[HSE06] Al₁₀F₃₆MgNiTl₂ (P1̄): calculated band gap = 6.78 eV
[phonons alone in r2SCAN, at 300 K] B₆TiZr₂ (P6/mmm), spin-orbit: if heavy: ρph(300 K) = 6.25 μΩ·cm, r2SCAN electron mean free path at 300 K, including any spin-orbit correction = 41.8 nm
[r²SCAN] GaS₃Sc (P6₁), (101̄1) face: surface energy γ = 0.51 J/m2
[r²SCAN] GaAl4 (P-3m1): rms electron velocity at the Fermi level = 12.92 10⁵ m/s, ωp (E ∥ a) = 10.08 eV, unscreened plasma frequency along b = 10.08 eV, c-axis plasma frequency = 9.62 eV
[ensemble Monte Carlo (on r2SCAN's valleys corrected by HSE06)] orthorhombic MgSiN2 (Pna21), bands: hse06, direction: fastest, kelvin: 600, field: 100, length: 50: transient electron drift velocity averaged over the initial 50 nm at 100 kV/cm and 600 K = 0.68 10⁷ cm/s, μe along the field (Monte Carlo, 600 K) = 85 cm²/(V s)
[r²SCAN] LiGaGe2N4 (I-4): magnetization M = 0.00 μB per atom
[r2SCANh] LaBiAl2O6 (R3): static dielectric constant κ = 59.9
[r²SCAN] KNa₂O₄P (P2₁/c): shear modulus = 22 GPa, elastic modulus (E) = 56 GPa
[HSE06+D3] Al₂C₂Mg₂S (R3̄m): calculated band gap = 2.50 eV
[r²SCAN] CdCu₂S₄Si (I4̄2m), (0 0 1) face: surface energy γ = 0.39 J/m2
[HSE06] MgP₂Sn (P4̄m2), temperature: 300: κph at 300 K along the most thermally conductive direction, from the BTE at the HSE06 level = 31.93 W/(m·K), HSE06-BTE average κ_lat at 300 K with no isotope scattering = 30.95 W/(m·K), proportion of heat-carrying phonon scattering due to 4-phonon interactions at 300 K (Peierls-Boltzmann equation, HSE06 hybrid functional) = 8.2 %, HSE06 BTE mean free path Λ50 at 50% thermal conductivity accumulation at 300 K = 206.1 nm, lattice thermal conductivity κa at 300 K (Boltzmann transport, HSE06 hybrid functional) = 31.93 W/(m·K), bb component of the lattice thermal conductivity tensor at 300 K (BTE with HSE06 force constants) = 31.93 W/(m·K)
[HSE06] O₈Pd₃Sr₂ (R3̄m): ΔEf = -1.18 eV/atom